Calculated properties

| crystal | case | theory | remark | energy of the molecule beside the bond before it reacts (relative to the free gas and the empty glass) [eV] |
|---|---|---|---|---|
| glassy GeS2 | reaction S-S + NH3 → S-NH2 + H-S of one molecule with one S-S bond, at one 2.06 Å bond picked as typical, with the attacked S bonded to 2 S, and the leaving S to 1 S and 1 Ge at an angle of 96° to the bond | r²SCAN+rVV10 | not checked against measurements; a learned potential made the glass | -0.46 |
| fluorosilicate glass (SiOF) with 7% F (modelled as Si36F8O68) | reaction Si-F + H2S → Si-SH + HF of one molecule with one Si-F bond, at one 1.58 Å bond picked as typical, with the attacked Si bonded to F at 1.58, O at 1.60, O at 1.60 and O at 1.62 Å, and the leaving F to 1 Si | PBE0-D3(BJ) on r²SCAN+rVV10 geometries | not checked against measurements; the glass is a bond-switching model | -0.50 |
| amorphous SiO2 with one OH group to six Si (modelled as Si36O75H6) | reaction Si-OH + H2S → Si-SH + H2O of one molecule with one Si-OH bond, at one 1.61 Å bond picked as typical, with the attacked Si bonded to 4 O, and the leaving O to 1 H and 1 Si at an angle of 117° to the bond | PBE0-D3(BJ) on r²SCAN+rVV10 geometries | not checked against measurements; the glass is a bond-switching model | -0.27 |
| amorphous organosilica (SiCOH) with a quarter of its siloxane linkages replaced by Si-CH2-Si (represented by Si32C16O48H32) | reaction Si-C + H2S → Si-SH + H-C of one molecule with one Si-C bond, attack on Si bonded to 2 O and 2 C, cleaving one typical 1.85 Å bond to C that carries 2 H and 2 Si, at 110°, 110° and 111° to that bond | PBE0-D3(BJ) on r²SCAN+rVV10 geometries | not checked against measurements; the glass is a bond-switching model | -0.62 |
| amorphous GeSe | reaction Ge-Se + HCl → Ge-Cl + H-Se of one molecule with one Ge-Se bond, at one 2.43 Å bond picked as typical, with the attacked Ge bonded to 2 Se and 1 Ge, and the leaving Se to 2 Ge at an angle of 104° to the bond | r²SCAN on r²SCAN+rVV10 geometries | not checked against measurements; a learned potential made the glass | 0.57 |
| glassy ZnSnO3 | reaction Sn-O + H2O → Sn-OH + H-O of one molecule with one Sn-O bond, a single bond of length 2.02 Å selected for low TS energy, target Sn bound to 5 O, departing O bound to 1 Zn plus 2 Sn at 117° and 141° from the bond | r²SCAN on r²SCAN+rVV10 geometries | not checked against measurements; a learned potential made the glass; other bonds change too; the search is unsure in glasses with a metal; the energy may include a settling of the glass | 0.13 |
| densified non-crystalline SiO2 | reaction Si-O + HCl → Si-Cl + H-O of one molecule with one Si-O bond, site selected for a low-lying product state, Si–O distance 1.65 Å, first shell of 4 O for the attacked Si and 2 Si for the leaving O, Si–O–Si = 123° | PBE0-D3(BJ) on r²SCAN+rVV10 geometries | not checked against measurements; the glass is a bond-switching model | 0.56 |
| amorphous Si40O70 cell representing SiOₓ at x = 1.75 | reaction Si-Si + HBr → Si-Br + H-Si of one molecule with one Si-Si bond, for one 2.35 Å bond taken as typical, between an attacked Si with 3 O and 1 Si nearest neighbours and a leaving Si with 3 O and 1 Si at 106°, 109° and 117° to the bond | PBE0-D3(BJ) on r²SCAN+rVV10 geometries | not checked against measurements; the glass is a bond-switching model | -0.17 |
| glassy HfSiO4 | reaction Si-O + NH3 → Si-NH2 + H-O of one molecule with one Si-O bond, one scissile bond (1.59 Å, chosen for a low TS), attacked Si center bound to 4 O, leaving-group O to 1 Si and 1 Hf at 117° to the scissile bond | r²SCAN+rVV10 | not checked against measurements; a learned potential made the glass; other bonds change too; the search is unsure in glasses with a metal | -1.77 |
| amorphous Si2N2O | reaction Si-N + HCl → Si-Cl + H-N of one molecule with one Si-N bond, at one 1.72 Å bond picked for a low transition state, with the attacked Si bonded to 1 O and 3 N, and the leaving N to 3 Si at angles of 87° and 122° to the bond | r²SCAN on r²SCAN+rVV10 geometries | not checked against measurements; a learned potential made the glass | 0.64 |
| borosilicate glass with four B to 15 Si (modelled as Si30B8O72) | reaction Si-O + NH3 → Si-NH2 + H-O of one molecule with one Si-O bond, at one 1.61 Å bond picked as typical, with the attacked Si bonded to 4 O, and the leaving O to 2 Si at an angle of 144° to the bond | r²SCAN+rVV10 | not checked against measurements; the glass is a bond-switching model | -0.40 |
| amorphous hydrogenated silicon carbide (a-SiC:H) containing 42 at.% hydrogen (Si40C44H60 model) | reaction Si-Si + HBr → Si-Br + H-Si of one molecule with one Si-Si bond, one representative bond, r = 2.31 Å, attacked atom Si (neighbors H ×1, C ×2, Si ×1), leaving atom Si (neighbors C ×2, Si ×2, angles to the bond 103°/113°/114°) | rev-vdW-DF2 on r²SCAN+rVV10 geometries | not checked against measurements; the glass is a bond-switching model | 0.44 |
| BPSG with an atomic ratio B:P:Si = 3:2:14 (modeled as Si28B6P4O75) | reaction P-O + H2S → P-SH + H-O of one molecule with one P-O bond, for cleavage of one typical 1.57 Å bond between the P under attack (bound to 4 O) and the departing O (bound to 1 P and 1 Si, bond angle 123°) | rev-vdW-DF2 on r²SCAN+rVV10 geometries | not checked against measurements; the glass is a bond-switching model | -0.28 |
| glassy As2Se3 | reaction Se-Se + HCl → Se-Cl + H-Se of one molecule with one Se-Se bond, at one 2.35 Å bond picked for a low transition state and for a low product, with the attacked Se bonded to 1 Se and 1 As, and the leaving Se to 1 Se and 1 As at an angle of 92° to the bond | rev-vdW-DF2 on r²SCAN+rVV10 geometries | not checked against measurements; a learned potential made the glass | 0.05 |
| organosilicate glass (SiCOH) with CH3/Si = 1 (Si22C22O33H66 model) | reaction Si-O + H2S → Si-SH + H-O of one molecule with one Si-O bond, for one 1.63 Å Si–O bond selected for low transition-state energy, attacked Si coordinated by 3 O and 1 C, leaving O by 2 Si, Si–O–Si angle 132° | PBE0-D3(BJ) on r²SCAN+rVV10 geometries | not checked against measurements; the glass is a bond-switching model | -0.42 |
| phosphosilicate glass (P/Si molar ratio 0.125, simulated as Si32P4O74) | reaction Si-O + CH3OH → Si-OCH3 + H-O of one molecule with one Si-O bond, for one representative 1.61 Å Si–O bond, attacked Si coordinated by 4 O, leaving O by 2 Si, Si–O–Si angle 132° | r²SCAN+rVV10 | not checked against measurements; the glass is a bond-switching model | -0.64 |